Simulation summary

crystal  symmetry  case  theory  remark  E_surf [J m-2]
GaAl3BAs5  #44  (010)-oriented surface, 7.7 Å thick film  HSE06  -  0.73
niobium sulfide (Nb2S)  #129  (100)-oriented surface, 5.0 Å thick film  r2SCAN  -  1.88
RhPd5 intermetallic  #123  (110)-oriented surface, 5.8 Å thick film  PBEsol  -  2.05
Ta2W9Mo intermetallic  #164  (10-10)-oriented surface, 3.9 Å thick film  EAM (force field)  -  2.91
lithium iron aluminum oxide (LiFeAl2O6)  #12  (010)-oriented surface, 16.8 Å thick film  HSE06  not the ground state  1.42
CuAl4  R-3m  (11-20) surface, 11.2 Å film  PBEsol  -  1.18
Ta2CN  #36  (110)-oriented surface, 8.2 Å thick film  r2SCAN  -  2.91
V5Co intermetallic  #65  (010)-oriented surface, 12.2 Å thick film  vdW-DF3-opt2  doubtful: it includes the strain energy of another functional's geometry  3.20